Simulation summary

a-In–Ga–Zn–O with cation ratio In:Ga:Zn = 4:2:3, Zn atom (bonded to 4 O at 1.95 to 2.01 Å), quenched structure 4, no defects | HSE06 on r2SCAN geometries (remark: such values missed their lab check; a learned potential made the glass; the sign means little, as η is near 1) | C_Q(⁶⁷Zn): -14.8 MHz
amorphous In-Ga-Zn oxide (In:Ga:Zn = 1:3:6), Zn atom (bonded to 3 O; to 4 O without the defect; 1.78 Å from the defect) at an O vacancy (charge 0; the missing O was bonded to 1 In, 2 Ga and 1 Zn; nearest metals Ga at 1.6 Å, Ga at 1.7 Å, Zn at 1.8 Å, In at 2.8 Å and Ga at 3.2 Å) | LAK on r2SCAN geometries (remark: such values missed their lab check; a learned potential made the glass) | C_Q(⁶⁷Zn): 22.9 MHz
InGaZnO4 quenched into the amorphous state at 270 K ps⁻¹, Zn atom (bonded to 4 O at 1.92 to 2.03 Å), quenched structure 3, no defects | r²SCAN (remark: such values missed their lab check; a learned potential made the glass) | C_Q(⁶⁷Zn): 20.5 MHz | EFG asymmetry parameter η: 0.46
amorphous indium-zinc oxide (1:5 In:Zn), Zn atom (neighbours O at 1.93, 1.94, 1.95 and 2.09 Å; nearest metal Zn at 2.68 Å; 3.91 Å from the defect) at interstitial H (charge +1; as a hydroxyl; nearest metals Zn at 2.4 Å, Zn at 2.5 Å, Zn at 2.6 Å, Zn at 2.6 Å and Zn at 2.7 Å) | r²SCAN (remark: such values missed their lab check; a learned potential made the glass; includes a lasting rearrangement of the glass) | C_Q(⁶⁷Zn): 16.8 MHz | EFG asymmetry parameter η: 0.42
a-In–Ga–Zn–O with cation ratio In:Ga:Zn = 1:1:2, Zn atom (bonded to 4 O; 2.74 Å from the defect) at an O vacancy (charge +2; the missing O was bonded to 2 In and 2 Zn; nearest metals Zn at 2.1 Å, In at 2.1 Å, In at 2.5 Å, Zn at 2.7 Å and Zn at 3.3 Å) | LAK on r2SCAN geometries (remark: such values missed their lab check; a learned potential made the glass) | C_Q(⁶⁷Zn): 25.3 MHz
amorphous In-Ga-Zn oxide (In:Ga:Zn = 1:1:4), Zn atom (bonded to 5 O; to 4 O without the defect; 3.78 Å from the defect) at interstitial H (charge +1; as a hydroxyl; nearest metals Zn at 2.3 Å, Ga at 2.5 Å, Zn at 2.5 Å, In at 2.6 Å and Zn at 2.9 Å) | LAK on r2SCAN geometries (remark: such values missed their lab check; a learned potential made the glass; includes a lasting rearrangement of the glass) | C_Q(⁶⁷Zn): 18.8 MHz
a-In–Ga–Zn–O with cation ratio In:Ga:Zn = 1:3:2, Zn atom (bonded to 4 O; 2.93 Å from the defect) at an O vacancy (charge +2; the missing O was bonded to 3 Ga; nearest metals Ga at 2.3 Å, Ga at 2.6 Å, Ga at 2.8 Å, Ga at 2.8 Å and Zn at 2.9 Å) | HSE06 on r2SCAN geometries (remark: such values missed their lab check; a learned potential made the glass) | C_Q(⁶⁷Zn): 28.4 MHz
a-In–Ga–Zn–O with cation ratio In:Ga:Zn = 4:1:1, Zn atom (bonded to 4 O; 3.90 Å from the defect) at interstitial H (charge -1; as H on metal; nearest metals In at 1.9 Å, Zn at 2.0 Å, In at 2.0 Å, Ga at 3.2 Å and In at 3.5 Å) | r²SCAN (remark: such values missed their lab check; a learned potential made the glass; usually not the lowest form at this charge) | C_Q(⁶⁷Zn): 47.1 MHz | EFG asymmetry parameter η: 0.51
a-In–Ga–Zn–O with cation ratio In:Ga:Zn = 5:1:3, Zn atom (bonded to 4 O at 1.92 to 2.17 Å), quenched structure 4, no defects | r2SCAN with semicore states (remark: such values missed their lab check; a learned potential made the glass) | C_Q(⁶⁷Zn): 22.0 MHz
amorphous In-Zn oxide (In:Zn = 1:3), Zn atom (bonded to 4 O; 2.63 Å from the defect) at interstitial H (charge -1; as H on metal; nearest metals Zn at 1.7 Å, Zn at 1.7 Å, Zn at 2.6 Å, In at 3.0 Å and Zn at 3.1 Å) | LAK on r2SCAN geometries (remark: such values missed their lab check; a learned potential made the glass; usually not the lowest form at this charge; includes a lasting rearrangement of the glass) | C_Q(⁶⁷Zn): 16.6 MHz
amorphous In-Ga-Zn oxide (In:Ga:Zn = 3:1:1), Zn atom (bonded to 4 O at 1.91 to 2.03 Å) (the higher in coupling of 2 such), defect-free, quenched sample 1 | r2SCAN with semicore states (remark: such values missed their lab check; a learned potential made the glass; the sign means little, as η is near 1) | C_Q(⁶⁷Zn): 15.0 MHz
a-In–Ga–Zn–O with cation ratio In:Ga:Zn = 5:1:6, Zn atom (bonded to 5 O at 1.89 to 2.49 Å), quenched structure 3, no defects | LAK on r2SCAN geometries (remark: such values missed their lab check; a learned potential made the glass) | C_Q(⁶⁷Zn): 33.2 MHz
amorphous In-Ga-Zn oxide (In:Ga:Zn = 3:1:2), Zn atom (bonded to 5 O; 2.29 Å from the defect) at interstitial H (charge +1; as a hydroxyl; nearest metals Zn at 2.3 Å, Zn at 2.3 Å, Zn at 2.5 Å, In at 2.6 Å and In at 2.7 Å) | HSE06 on r2SCAN geometries (remark: such values missed their lab check; a learned potential made the glass) | C_Q(⁶⁷Zn): -14.0 MHz